DFT results

With r²SCAN, we obtain for neutral Si on the Cu site (SiCu) in wurtz-stannite Cu2MnSiS4 (supercell size: 32 atoms, reference: pure elements) an energy of formation of 2.93 eV.

With r²SCAN, we obtain for neutral Ag on the Au site (AgAu) (site 4 of 5) in Pd-Au-Ag compound PdAu12Ag3 in No. 123 (supercell size: 32 atoms, reference: pure elements) an energy of formation of -0.11 eV.

Calculations on a neutral vacancy on the Sr sublattice (VSr) in Sr3Ca3As4P2 in No. 189 (supercell size: 36 atoms, reference: pure elements) with GGA-PBEsol yield an energy of formation of 4.15 eV.

Calculations on neutral Ti on the Ta site (TiTa) in Ti-Ta-Mo compound TiTa2Mo5 in No. 139 (supercell size: 32 atoms, reference: pure elements) with HSE (remark: doubtful: it includes the strain energy of another functional's geometry) yield an energy of formation of 0.51 eV.